LiFeAs2O7 [C2] | PBEsol+SOC | largest atomic spin magnetic moment: 3.994 Bohr magnetons | largest orbital moment magnitude on any atom: 0.017 Bohr magnetons [measured: ordered moment 4.28 μB (for Fe, incommensurate spiral structure, neutron powder diffraction)]
tetragonal MgCdZn2O4 [No. 121], neutral cadmium-site vacancy, supercell size: 32 atoms, reference: pure elements | GGA-PBEsol (remark: doubtful: the cell, or its vacuum, may be too small for this result) | energy of formation: 4.6 eV
BaCo2Ga5 [Immm], (100) surface, 8.1 Å film | r²SCAN | electron work function: 3.8 eV
orthorhombic CaHfBr6 [No. 51] | HSE | calculated energy band gap: 2.1 eV
tetragonal HfTiCu [No. 129], (110) surface, film thickness 4.3 Å | HISS | calculated energy band gap: 0.0 eV
rhombohedral RuIrNi2Al4 [No. 166], (11-20) surface, film thickness 10.4 Å | r2SCAN+rVV10 (remark: doubtful: it includes the strain energy of another functional's geometry) | specific surface energy: 2.1 J/m2
tetragonal RbNaS [No. 129], platinum-for-sodium substitution, sublattice concentration 1/8 | DD-RSH-CAM (remark: doubtful) | calculated maximum bandgap in the neighbourhood of the Fermi energy: 2.927 eV
trigonal Cd6S4SeTe [No. 156], neutral cadmium-site vacancy (site 4 of 6), 36-atom host supercell | r²SCAN | mean outward NN displacement Δr around the defect: -0.183 Å | largest atomic shift in the host crystal: 0.256 Å